Computed values

| Formula | Space group | System | Method | Remark | Atomic volume [Å³/atom] |
|---|---|---|---|---|---|
| trigonal cesium sodium molybdenum chloride CsNaMoCl6 | P312 | ε_biax = -2.4% in the (0001) plane | DFT (PBEsol) | - | 32.5 |
| monoclinic rubidium lithium cadmium oxide RbLiCd3O4 | Cm | - | HSE06 hybrid DFT | - | 15.6 |
| tetragonal cadmium magnesium sulfide Cd4MgS5 | I-4m2 | - | DFT (PBEsol) | - | 24.3 |
| Sc3Ru2Tl | P4/mmm | - | HSE06 hybrid DFT | - | 18.4 |
| tetragonal Zr-Mo-Al compound Zr4MoAl3 | I4/mmm | - | DFT (PBEsol) | doubtful: it relaxed to a cell whose proportions differ from the given one's by over 8% | 18.6 |
| Ta2WO8 | Cm | +0.75% biaxial strain in the (001) plane | r2SCAN meta-GGA | - | 14.0 |
| orthorhombic Y-Pt-Ag compound YPt2Ag3 | Imm2 | - | MACE-MPA-0 (machine-learned potential) | - | 18.9 |
| tetragonal barium cadmium tungsten oxide Ba2CdWO6 | I4/m | external pressure of 6 GPa | MS-PBEl | - | 14.3 |
| tetragonal Sc-Co-In compound Sc3CoIn2 | P4/mmm | ε_biax = +1.2% in the (110) plane | DFT (PBEsol) | - | 19.6 |
| trigonal calcium tin tungsten oxide CaSnWO6 | P312 | - | DFT-LDA | - | 12.9 |
| rhombohedral magnesium mercury telluride MgHg6Te7 | R3m | -1.6% strain applied along the [0001] axis | HISS | - | 34.2 |
| tetragonal niobium vanadium iron antimonide NbVFe2Sb2 | P-4m2 | - | PET-OMat-S (machine-learned potential) | - | 17.0 |
| In3P2As | Pmn21 | - | r2SCAN meta-GGA | - | 26.6 |
| tetragonal lanthanum hafnium niobium oxide LaHf2NbO8 | I-4 | - | r2SCAN meta-GGA | - | 12.4 |
| rhombohedral La-Au-Ga compound LaAuGa2 | R-3m | - | HSE06 hybrid DFT | - | 22.3 |
| tetragonal cadmium mercury telluride CdHg3Te4 | I-42m | external pressure of 1 GPa | DFT (PBEsol) | - | 33.6 |